DFT results

Within DFT-r2SCAN, LiGd4AuO8 (Cmmm) is found to have a principal EFG component Vzz at the Au site of 27.2 ×10²¹ V/m² and a (Vxx − Vyy)/Vzz at the Au site of 0.00.
Within DFT-r2SCAN, Mg2Hf2Ir3 (R-3m) is found to have a principal EFG component Vzz at the Hf site of 21.2 ×10²¹ V/m².
NiPtSb (P21/m) was studied in DFT-r2SCAN, where its principal EFG component Vzz at the Pt site equals -9.89 ×10²¹ V/m² and its (Vxx − Vyy)/Vzz at the Pt site equals 0.22.
Fr5AuPoO2 (P4/mmm) was studied in r2SCAN+rVV10, where its principal EFG component Vzz at the Au site equals -61.3 ×10²¹ V/m², its (Vxx − Vyy)/Vzz at the Au site equals 0.00, its magnitude of the Au quadrupole coupling constant equals 810 MHz and its highest zero-field quadrupole resonance frequency of the Au nuclei equals 405 MHz.